alpha-quartz silicon(IV) oxide, S_O–Zr_Si complex, charge +3, spin 1/2, about C1 symmetry, nucleus: O with 1 Si at 1.66 Å and 1 Zr at 1.88 Å, 2.92 Å from the atom with the most spin; DFT-HSE06; ¹⁷O isotropic hyperfine coupling constant -7.50 MHz; A_dip(¹⁷O) (A∥ = A_iso + 2A_dip) -2.49 MHz; quadrupolar coupling constant χ of oxygen-17 -2.81 MHz; quadrupole asymmetry parameter 0.27; N↑ − N↓ in the atom's Voronoi cell 0.021 electrons; net s-electron spin within the atom's projector augmented-wave sphere 0.001 electrons